First-principles data

## Hf2PbSiO8 (Cmm2, orthorhombic)
HSE06+BSE results
refractive index at 589 nm with excitons: 2.217

## AlN (F-43m)
G0W0+BSE results
refractive index at 589 nm with excitons: 2.071
observed: AlN (P63mc): refractive index 2.15 (infrared)

## β-trisilicon tetranitride
HSE06+BSE results
refractive index at 589 nm with excitons: 2.144
observed: refractive index 2.05 (β, at 589 nm, least principal value, depends strongly on additives or impurities)

## ordered Ba0.25Sr0.75O (Pm-3m, cubic), external pressure of 4 GPa
HSE06+BSE results
refractive index at 589 nm with excitons: 2.020

## germanium carbide (P42/mnm, tetragonal)
HSE06+BSE results
refractive index at 589 nm with excitons: 2.829

## anatase TiO2 (I41/amd)
HSE06+BSE results
refractive index at 589 nm with excitons: 2.560
observed: refractive index 2.56 (anatase, single crystal, at 589 nm, natural mineral)

## MgTlF3 (Pm-3m, cubic), external pressure of 4 GPa
HSE06+BSE results
refractive index at 589 nm with excitons: 2.019

## ordered Rb0.25K0.5Na0.25Br (P2/m, monoclinic)
HSE06+BSE results
refractive index at 589 nm with excitons: 1.828

## Ba2MgS2I2 (I4/mmm)
HSE06+BSE results
refractive index at 589 nm with excitons: 2.341

## Ra2MgF6 (I4/mmm, tetragonal)
HSE06+BSE results
refractive index at 589 nm with excitons: 1.619

## InCdF2Cl (P4mm, tetragonal)
HSE06+BSE results
refractive index at 589 nm with excitons: 2.264

## NaIn2GaF6 (Fm-3m, cubic)
HSE06+BSE results
refractive index at 589 nm with excitons: 2.155

## zinc-blende ZnS (F-43m, cubic), shear strain of +3% between the [110] and [001] directions
HSE06+BSE results
refractive index at 589 nm with excitons: 2.607
observed: unstrained ZnS (zincblende, F-43m): refractive index 2.37 (average index)

## Sc2PbSnO6 (R3), +3% biaxial strain in the (0001) plane
HSE06+BSE results
refractive index at 589 nm with excitons: 2.365

## Ba3CaO4 (Pm-3m)
HSE06+BSE results
refractive index at 589 nm with excitons: 2.096

## HP-clinoenstatite magnesium metasilicate, external pressure of 4 GPa
HSE06+BSE results
refractive index at 589 nm with excitons: 1.721
observed: MgSiO3 (phase not stated) at ambient pressure: refractive index 1.65 (at 589 nm)

## calcium magnesium nitride (P-3m1, trigonal)
HSE06+BSE results
refractive index at 589 nm with excitons: 2.551

## GaAl4PN4 (P1, triclinic)
HSE06+BSE results
refractive index at 589 nm with excitons: 2.496

## Mg2ZnO3 (Immm, orthorhombic)
HSE06+BSE results
refractive index at 589 nm with excitons: 1.951

## ordered ZnSi0.75Ge0.25N2 (P1, triclinic)
HSE06+BSE results
refractive index at 589 nm with excitons: 2.337

## Na2CdZnF6 (Fm-3m)
G0W0+BSE results
refractive index at 589 nm with excitons: 1.478

## Ga2O3 (R3m)
HSE06+BSE results
refractive index at 589 nm with excitons: 2.022
observed: Ga2O3 (β, C2/m): refractive index 1.95 (at 589 nm)

## ordered Ge0.5Si0.5O2 (Cmmm, orthorhombic), external pressure of 9 GPa
HSE06+BSE results
refractive index at 589 nm with excitons: 1.908

## MgAl2O4 spinel (Fd-3m), -1% uniaxial strain along [110]
HSE06+BSE results
refractive index at 589 nm with excitons: 1.775
observed: unstrained MgAl2O4 (spinel, Fd-3m): refractive index 1.723 (at 589 nm, approximate value)